rev-vdW-DF2 gives the reaction Zr(MeCp)2(CH3)* → Zr(MeCp)2* + CH3* on Al-terminated D023-ZrAl3(110) (remark: this method missed its lab check) an activation barrier relative to the adsorbed reactant of 0.67 eV. r²SCAN+rVV10//rev-vdW-DF2 gives the surface reaction CH3CNCH2(a) → CH3CN(a) + CH2(a) on NiSi(010) terminated by both Ni and Si atoms (cell with b < a < c) (remark: the same calculation in rev-vdW-DF2 missed its lab check) an activation barrier relative to the adsorbed reactant of 1.19 eV.